Computed values

Formula, Space group, Functional, Remark, "α_c (300 K, r²SCAN) [×10⁻⁶ K⁻¹]", lab value
CuLuO2, R-3m, "r²SCAN, quasi-harmonic to first order", -, -1.2, -
Sn4Ca3SrO12, Pm, "r²SCAN, quasi-harmonic to first order", -, 1.4, -
MoS2, P6_3/mmc, "r²SCAN+rVV10, quasi-harmonic to first order", relaxed again to a volume 9% larger than its try's, 9.8, "linear thermal expansion coefficient = 8.65 10⁻⁶/K (hexagonal, along c, 300 to 1000 K)"
TbB3O6, Ibam, "r²SCAN, quasi-harmonic to first order", -, 2.3, -
Mg2BaSi2O7, C2/c, "r²SCAN, quasi-harmonic to first order", -, 6.6, -
Zn3GeP2Se2, P-4m2, "r²SCAN+rVV10, quasi-harmonic to first order", -, 7.5, -